Compound & Symmetry & System & Method & Remark & Result \\
\hline
α-cristobalite SiO2(101) with 4.9 single silanols per nm² & - & band of the antisymmetric Si-C stretch of CH3 bonded to Si (mixed with the rock of CH3 bonded to Si; skeletal bend at Si bonded to two C and two O; one mode per cell) at the reacting site after the step O-H* + SiMe3(OEt) → O-SiMe2(OEt)* + CH4, 1.6 nm² cell & r2SCAN+rVV10 & the product may have lower forms & mean length of the stretching bonds 1.846 Å; Cartesian force constant between the bond's two atoms (along the bond) 16.2 eV/Å²; share of the named motion in the band 47 % \\
first intermediate in the aqueous cleavage of the Ge-O bond of Ge(OH)3-OSiH3 (a cluster model of SiGe's oxide) by HF & - & 1 further explicit water, etchant at 1 mol/L, associative path; at this point: adduct & B3LYP-D4/C-PCM & a structure keeps a stray imaginary mode & Ge-O distance (bond to the leaving group) 1.780 Å; Ge-F distance (new bond) 1.842 Å; angle between the new bond and the bond to the leaving group 94 degrees \\
yttrium-doped HfO$_{2}$ in the polar Pca2_1 phase, Y on 12.5% of cation sites with compensating V_O on 3.12% of O sites & - & epitaxial constraint: polar phase (111), biaxial strain 0%, orientation of lowest energy for this phase, 1 SQS, Hf$_{28}$Y$_{4}$O$_{62}$ & r2SCAN+rVV10 & not checked against measurements & shortest edge of the pseudocubic cell 5.066 Å; middle edge of the pseudocubic cell 5.115 Å; longest edge of the pseudocubic cell 5.236 Å \\
W(CH3)6 adsorbed on Si-terminated tetragonal WSi2(112) precovered with 6.4 Cl per nm² & - & 1.24 nm² cell & r2SCAN+rVV10//rev-vdW-DF2 & the same calculation in rev-vdW-DF2 missed its lab check on clean surfaces; the surface itself rearranges; an adsorbed state may be short-lived; only a state on top of the layer, and a chemisorbed one may have been missed; the layer has a lower arrangement that the search missed; may include a further rebuilding of the surface & adsorption energy (negative if bound) -0.47 eV \\
bare monoclinic ZrO2(-111) & - & Cl atom (bonded to B) of intact adsorbed BCl3, coverage 0.75 per nm² & HSE06 ΔSCF on r2SCAN+rVV10 geometries & not checked against measurements & core-level Cl 2p3/2 binding-energy shift (relative to Cl bonded to B in gaseous BCl3) -2.81 eV \\
monoclinic HfO2 & P21/c & Mg on Hf's site next to Ta on Hf's site, charge -2, spin 1/2, about C1 symmetry, nucleus: Hf with 7 O at 2.05 to 2.24 Å, 3.43 Å from the atom with the most spin & r2SCAN on HSE06 geometries & hardly checked against measurements for such a metal; the isotropic part lacks core polarization & isotropic ¹⁷⁷Hf hyperfine coupling a 20.1 MHz; axial ¹⁷⁷Hf hyperfine coupling b (A∥ = a + 2b) -0.27 MHz \\
bare Ru(0001) & - & band of the bend of SiH bonded to three Ru (mixed with the antisymmetric stretch of H bonded to Ru and Si; symmetric stretch of H bonded to Ru and Si; the higher in wavenumber of 2 such; one mode per cell) at the reacting site before the step SiH3* → SiH2* + H* (earlier: SiH4 dissociates at its bond to H), 1.0 nm² cell & r2SCAN+rVV10 & other bonds also changed, which the equation doesn't show & share of the named motion in the band 54 % \\
clean (100)-oriented TiN surface & - & Cl atom (bonded to Ti of the surface) of the adsorbed product of the step ZrCl4 → ZrCl3* + Cl*, adsorbate coverage of 0.86 per nm² & r2SCAN+rVV10 & the product may have lower forms & bond length Cl-Ti (to the surface) 2.35 Å; height above the adsorbate-free surface's top heavy atom 2.4 Å \\
zirconium monocarbide & Fm-3m & rhenium interstitial migration & optB86b-vdW on r2SCAN geometries & not checked against measurements & migration barrier (in all three dimensions) 0.31 eV; solution energy at the highest saddle (against bulk Re) 9.29 eV \\
decomposition CH$_{2}$NC* → CH$_{2}$* + CN* on Si/Ti-terminated C54-structured TiSi$_{2}$(131) (axes a < b < c) & - & - & harmonic transition-state theory on rev-vdW-DF2 & this method missed its lab check on barriers & log10 of the forward rate constant in s⁻¹ (200 °C) 2.7; log10 of the forward rate constant in s⁻¹ (300 °C) 4.4; log10 of the forward rate constant in s⁻¹ (400 °C) 5.7; log10 of the backward rate constant in s⁻¹ (300 °C, per site at unit coverages) -3.0 \\
Nb-doped 2H-MoS$_{2}$ (P63/mmc) with 3.12% of Mo sites substituted (5.8×10²⁰ cm⁻³) & - & layered bulk, neutral dopants in a periodic supercell, undoped r2SCAN+rVV10 lattice parameters, without SOC & TASK on r2SCAN+rVV10 geometries & the same calculation in HSE06 missed its lab check; the band edge that is followed isn't the host's outermost in this method & calculated change in the band gap (undoped host with as many holes in jellium) 0.005 eV \\
perovskite BaTiO$_{3}$ with 1 Sc substituting for Ti and 1 H interstitial per 8 formula units & - & most stable configuration found, fully relaxed, P1 symmetry, pseudocubic a ≤ b ≤ c, clamped single-domain values at 0 K & LDA & the same calculation in r2SCAN+rVV10 missed its lab check; functionals disagree over twofold along one direction; the cell is polar, so this may be a frozen ferroelectric's response & mean static permittivity 79.2; static permittivity along a 144; static permittivity along b 58.2; static permittivity along c 36.0 \\